First-principles data

* Be4S3O in P-43m: DFT-PBEsol formation energy from the elements -1.36 eV per atom